Cs3FeBr5 (space group I4/mcm), tellurium dopant on a bromine site (next to 1 Fe), 1 of 20 replaced | PBEsol (remark: doubtful) | calculated largest energy gap near the Fermi level: 0.729 eV